Calculated properties

* O vacancy with added NH near the GeO₂/Ge(001) interface, distance from interface 1 into the amorphous GeO₂: 0.4 Å: HSE06 (remark: one site in one model; not checked against measurements) binding energy with respect to a gas-phase NH radical, positive when bound, with charge q = 0 before and after 4.73 eV, binding energy (bound if positive) w.r.t. the free NH radical, p-type limit with E_F at the VBM of Ge 4.73 eV, E_b relative to an isolated NH radical (positive if bound), E_F at midgap of Ge 4.73 eV, NH binding energy vs. the free radical, positive when bound, E_F at the Ge CBM 4.73 eV